We ran GGA-PBEsol on a (100) slab of NiPtW (Imm2) (4.1 Å thin film) and found that its surface energy is 2.91 J/m².

We ran GGA-PBEsol on a (110) slab of fcc copper (3.8 Å thin film) and found that its surface energy is 1.88 J/m². In experiments on Cu (Fm-3m), the mean surface energy is 1.725 J/m² (crystal-vapour).